Computed values

At the ωB97M-V//ωB97X-D3(BJ) level, gaseous IrH2 (name: iridium dihydride) (remark: a ground state's spin is unsure) shows an E(anion//anion) − E(anion//neutral) of 0.00 eV.
According to binary-encounter-Bethe (BEB) theory on Hartree-Fock orbitals with an ωB97M-V threshold, gaseous SnCl2(NHMe2) (name: dichloro(dimethylamine)tin) (remark: not checked against measurements) has a peak electron-impact total ionization cross section (TICS) of 17.9 Å² and an electron kinetic energy at the ionisation cross-section peak (E_peak) of 68 eV.
According to GGA-PBEsol, Mo2 cluster adsorbed on clean GaN(10-10) (most stable configuration found, no reaction with the surface) (remark: the same calculation in r2SCAN+rVV10 missed its lab check) has an average adatom–adatom binding energy per atom of the cluster, isolated-adatom reference (positive = attractive) of 1.21 eV, an adatom detachment energy (one atom, final state an isolated adatom) of 2.42 eV, a per-atom energy with the bulk metal as zero of 2.57 eV and an Eb = (E_slab + n E_atom − E_cluster/slab)/n of 4.55 eV.
At the r2SCAN+rVV10 level, a substrate-free TiO2 film (tetragonal rutile, P42/mnm) with (101) orientation and 2 layers of cations (no adsorbates) (remark: not checked against measurements) shows an average bond length in cation layer 1 from the surface (averaged over both surfaces) of 1.861 angstrom.
According to scalar-relativistic r2SCAN, a pair of neutral Br and Lu atoms in vacuum (lowest-energy state found, μ > 0 for Lu(δ+) polarity) has a dipole moment at R = 0.35 Å of -2.09 D, a dipole moment at R = 0.4 Å of -2.08 D, a dipole moment at R = 0.45 Å of -1.99 D, a dipole moment at R = 0.5 Å of -0.41 D, a dipole moment at R = 0.6 Å of 3.19 D and a dipole moment at R = 0.7 Å of 1.89 D.
At the BEEF-vdW on rev-vdW-DF2 geometries level, an ordered monolayer of the alcohol C4H10O (R-OH → RO* + ½ H2, R = butyl) on bare (110)-oriented tungsten surface (remark: not checked against measurements; a small difference, which magnifies errors) shows a differential reaction energy per molecule from 3.54 to 4.04 molecules/nm² (negative = favorable) of -1.7 eV and a differential reaction energy per molecule from 4.04 to 4.72 molecules/nm² (negative = favorable) of -0.5 eV.
According to B2GP-PLYP-D3(BJ)//ωB97X-D3(BJ), the gas-phase dissociation tBuCOOH → (CH3)3CCO2 + H (parent molecule: pivalic acid) (remark: not checked against measurements) has a 0 K bond dissociation energy of 4.52 eV.
At the r²SCAN level, N on O's site in amorphous In-Ga-Zn oxide (In:Ga:Zn = 2:1:2) (charge 0, with N bonded to Ga at 1.90 Å, In at 2.20 Å, In at 2.33 Å, In at 2.39 Å) (remark: a learned potential made the glass) shows a Bader charge q_Bader of that N of -1.23 e.